Simulation summary

Within HSEsol, the (10-10) surface plane of CdGa<sub>2</sub>HfO<sub>6</sub> in P-3m1 (11.9 Å film) is found to have an ionization potential of 6.5 eV.

Within optPBE-vdW, the (10-10) surface plane of Pb<sub>6</sub>STe<sub>5</sub> in P-3m1 (7.8 Å film) is found to have an ionization potential of 4.9 eV.

Within DFT (PBEsol), the (11-20) surface plane of wurtzite AlP in P6<sub>3</sub>mc (11.6 Å film) is found to have an ionization potential of 5.8 eV.

Within TM, the (11-20) surface plane of KTaO<sub>3</sub> in R-3 (8.1 Å film) is found to have an ionization potential of 6.4 eV.